{"formula": "N2 on S's site in free-standing monolayer 2H-WS2", "xc": "dielectric-dependent range-separated hybrid r2SCAN", "favored charge state with the Fermi energy at the gap centre [e]": 0.00, "maximum stable charge state [e]": 1, "minimum stable defect charge q_min [e]": -1}
{"formula": "an adatom of Se on free-standing monolayer h-BN", "xc": "r2SCAN+rVV10", "favored charge state with the Fermi energy at the gap centre [e]": 0.00}
{"formula": "freestanding 2H-phase MoS2 monolayer with one S atom replaced by Mo under 2% in-plane biaxial tension", "xc": "dielectric-dependent range-separated hybrid r2SCAN", "favored charge state with the Fermi energy at the gap centre [e]": 0.00, "maximum stable charge state [e]": 1, "minimum stable defect charge q_min [e]": -1}
{"formula": "Co on W's site in free-standing monolayer 2H-WSe2", "xc": "dielectric-dependent range-separated hybrid r2SCAN", "favored charge state with the Fermi energy at the gap centre [e]": 0.00, "maximum stable charge state [e]": 1, "minimum stable defect charge q_min [e]": -2}
{"formula": "Se on Zr's site in free-standing monolayer 1T-ZrSe2", "xc": "rev-vdW-DF2", "favored charge state with the Fermi energy at the gap centre [e]": 0.00}
{"formula": "neighbouring S vacancies within a single S atomic plane of free-standing monolayer 1T-PtS2", "xc": "r2SCAN+rVV10", "favored charge state with the Fermi energy at the gap centre [e]": 0.00}
{"formula": "substitutional V on the Mo site next to a vacancy of Se in a freestanding 2H-MoSe2 monolayer", "xc": "DFT-HSE06", "favored charge state with the Fermi energy at the gap centre [e]": -1, "maximum stable charge state [e]": 0.00, "minimum stable defect charge q_min [e]": -1}
{"formula": "adatom of Ge on free-standing puckered monolayer GeS", "xc": "rev-vdW-DF2", "favored charge state with the Fermi energy at the gap centre [e]": 0.00}
{"formula": "Ta on Mo's site in free-standing monolayer 2H-MoTe2", "xc": "rev-vdW-DF2", "favored charge state with the Fermi energy at the gap centre [e]": -1}
{"formula": "isolated Ni adatom on an unsupported 1T-SnS2 monolayer", "xc": "rev-vdW-DF2", "favored charge state with the Fermi energy at the gap centre [e]": 0.00}
{"formula": "substrate-free 1L-GaTe with one adsorbed H atom", "xc": "r2SCAN+rVV10", "favored charge state with the Fermi energy at the gap centre [e]": 1}
{"formula": "Cl substituting for S in free-standing monolayer 1T-HfS2", "xc": "dielectric-dependent range-separated hybrid r2SCAN", "favored charge state with the Fermi energy at the gap centre [e]": 1, "maximum stable charge state [e]": 1, "minimum stable defect charge q_min [e]": 0.00}